Q: What does r²SCAN give for monoclinic Sr$_3$Zn$_2$Sn$_4$ (C2/m, no. 12)?
A: The interband ε2 (0.5 eV) is 8.1, the interband ε2 (0.75 eV) is 11, the interband ε2 (1 eV) is 20, the interband ε2 (1.25 eV) is 18, the interband ε2 (1.5 eV) is 17 and the interband ε2 (2 eV) is 21.

Task: estimate the r2SCAN+rVV10 result for orthorhombic Fr$_2$HgSe$_2$ (Pbam, no. 55).
Answer: mean Bader charge (Fr) 0.79 e, mean Bader charge (Hg) 0.17 e and mean Bader charge (Se) -0.88 e

Q: What does r²SCAN give for monoclinic Au$_3$In$_2$Ga$_2$ (C2/m, no. 12)?
A: The nearest neighbours (Au–Ga) is 2.55 Å and the nearest neighbours (Au–In) is 2.79 Å.

Task: estimate the r²SCAN result for tetragonal SrRhGeSi$_2$ (I4mm, no. 107).
Answer: width of hyperbolic range 0.00 eV and mean interband ε2 from 800 to 2500 nm 50

Task: estimate the r²SCAN result for rhombohedral Mn$_3$Cr$_3$Se$_8$ (R$\bar{3}$m, no. 166).
Answer: electrons per atom (filled shells, Mn 3d) 5.3, band centre from the Fermi level (filled shells, Mn 3d) -3.75 eV, electrons per atom (filled shells, Cr 3d) 4.7, band centre from the Fermi level (filled shells, Cr 3d) -2.70 eV, electrons per atom (filled shells, Se 4p) 4.8 and band centre from the Fermi level (filled shells, Se 4p) -3.40 eV

Task: estimate the r²SCAN result for monoclinic HfRhZn$_3$ (P2$_1$/m, no. 11).
Answer: resistivity times mean free path along worst axis 36.2 ×10⁻¹⁶ Ω m²

Q: What does r2SCAN+rVV10 give for Rb3In2Sb3 (Cmcm)?
A: The mean Bader basin volume (Rb) is 30.1 Å³, the mean Bader basin volume (In) is 28.2 Å³ and the mean Bader basin volume (Sb) is 47.8 Å³.

Task: estimate the r²SCAN result for CaMg4Pd15 (P4/mmm).
Answer: mean Bader basin volume (Ca) 11.2 Å³, mean Bader basin volume (Mg) 5.4 Å³ and mean Bader basin volume (Pd) 18.6 Å³

Q: What does r²SCAN give for monoclinic Ag$_3$VS$_4$ (C2/c, no. 15)?
A: The hole mass (along b) is 0.88 m_e, the hole mass (at 14° from c) is 2.4 m_e and the hole mass (at 14° from the normal to the bc plane) is 3.1 m_e.

Q: What does r²SCAN give for orthorhombic K$_2$Be$_5$As$_4$ (Cmcm, no. 63)?
A: The distance to the next valence band is 0.00 eV.

Task: estimate the r²SCAN result for monoclinic K(HF)(H$_2$PO$_4$) (P2$_1$/c, no. 14).
Answer: bulk modulus 22 GPa

Q: What does r²SCAN give for BaEu6H2Si3B6O26 (P6mm)?
A: The nearest neighbours (H–O) is 0.97 Å, the nearest neighbours (B–O) is 1.41 Å, the nearest neighbours (Si–O) is 1.62 Å, the nearest neighbours (Eu–O) is 2.35 Å and the nearest neighbours (Ba–O) is 2.94 Å.

Task: estimate the r²SCAN result for monoclinic TbS$_2$ (P2$_1$/c, no. 14).
Answer: bulk modulus 87 GPa

Task: estimate the r²SCAN result for monoclinic Pd$_2$AuBi$_2$ (C2/m, no. 12).
Answer: states at the Fermi level per eV per atom of its element (Pd 4d) 0.24, states at the Fermi level per eV per atom of its element (Au 5d) 0.11, states at the Fermi level per eV per atom of its element (Bi 6s) 0.042 and states at the Fermi level per eV per atom of its element (Bi 6p) 0.62

Task: estimate the r²SCAN result for tetragonal MgIr$_2$Si$_2$ (I4/mmm, no. 139).
Answer: mean Bader basin volume (Mg) 6.2 Å³, mean Bader basin volume (Ir) 28.2 Å³ and mean Bader basin volume (Si) 7.7 Å³

Task: estimate the r2SCAN + SOC result for orthorhombic MgSn$_2$O$_2$(PO$_4$)$_2$ (Fdd2, no. 43).
Answer: r2SCAN gap with the coupling 3.63 eV

Q: What does r2SCAN+U give for orthorhombic Sr$_2$BiFeO$_5$ (Cmc2$_1$, no. 36)?
A: The mean Bader basin volume (Sr) is 16.9 Å³, the mean Bader basin volume (Bi) is 19.3 Å³, the mean Bader basin volume (Fe) is 9.9 Å³ and the mean Bader basin volume (O) is 15.6 Å³.

Q: What does HSE give for tetragonal SiC (P4$_2$/mnm, no. 136)?
A: The calculated band gap is 2.96 eV.
In the lab, SiC (6H, P63mc) shows a band gap of 3.0 eV (indirect).

Task: estimate the r2SCAN+U result for rhombohedral InCr(BO$_3$)$_2$ (R$\bar{3}$, no. 148).
Answer: gap slope with pressure 22.6 meV/GPa, calculated gap slope with log volume -4.18 eV, calculated least direct gap slope with log volume -4.05 eV, log moment slope with log volume 0.13 and hydrostatic bulk modulus 185 GPa

Task: estimate the r2SCAN+rVV10 result for Cu2HgGeTe3S (Cm).
Answer: elastic constant (C46) -1.0 GPa

Task: estimate the r2SCAN+U shifted to the HSE06 gap result for monoclinic Ce$_2$OCl$_3$ (C2/m, no. 12).
Answer: calculated onset above band gap 0.13 eV, onset of direct absorption at 10 per μm 1.81 eV, direct absorption at 589 nm 26 per μm and efficiency of an ideal solar cell 0.5 μm thick by direct absorption 22.4 %

Q: What does r2SCAN+U give for tetragonal Sr$_4$Fe$_3$WO$_{12}$ (P4/mmm, no. 123)?
A: The magnetic moment is 0.20 μB/atom.

Task: estimate the r²SCAN result for monoclinic Sr$_3$LaV$_3$O$_{12}$ (Cm, no. 8).
Answer: volume 14.2 Å³/atom

Task: estimate the r²SCAN result for CsOsWO6 (Imma).
Answer: electron mass (along a) 0.37 m_e, electron mass (along c) 1.4 m_e and electron mass (along b) 2.6 m_e

Task: estimate the r²SCAN result for monoclinic YAgSnS$_3$ (P2$_1$/m, no. 11).
Answer: volume 23.3 Å³/atom

Task: estimate the r2SCAN+U result for cubic Ba$_3$Fe$_2$O$_5$Br$_2$ (I2$_1$3, no. 199).
Answer: field gradient Vzz (Ba) 13.5 ×10²¹ V/m², field gradient's asymmetry (Ba) 0.62, quadrupole coupling size (Ba) 76.9 MHz, highest NQR line (Ba) 40.9 MHz, field gradient Vzz (Fe) -2.34 ×10²¹ V/m² and field gradient's asymmetry (Fe) 0.00

Q: What does r2SCAN+rVV10 give for tetragonal La$_4$YS$_4$ (I4/m, no. 87)?
A: The volume is 26.6 Å³/atom.

Q: What does r²SCAN give for orthorhombic Mg$_3$RhCu (Cmcm, no. 63)?
A: The wavelength (dip in reflectance) is 550 nm and the reflectance (dip in reflectance) is 53 %.

Task: estimate the r²SCAN result for orthorhombic Ca$_2$Rh$_3$Al$_9$ (Cmcm, no. 63).
Answer: colour CIELAB (L*) 71, colour CIELAB (a*) -1, colour CIELAB (b*) -8 and colour CIELAB (C*) 8

Task: estimate the r2SCAN+U result for monoclinic Fe$_2$InO$_4$ (C2/m, no. 12).
Answer: largest spin moment within a sphere 3.63 μB

Q: What does r2SCAN+U give for monoclinic Y$_5$V$_2$O$_{12}$ (C2/m, no. 12)?
A: The density is 5.09 g/cm³.

Q: What does r²SCAN give for tetragonal ordered IrGa$_{0.25}$Al$_{0.75}$ (P4/mmm, no. 123)?
A: The plasma frequency is 4.30 eV, the rms Fermi velocity is 6.89 ×10⁵ m/s, the resistivity times mean free path is 23.1 ×10⁻¹⁶ Ω m², the lowest plasma frequency is 4.21 eV, the highest plasma frequency is 4.35 eV and the resistivity times mean free path along best axis is 22.6 ×10⁻¹⁶ Ω m².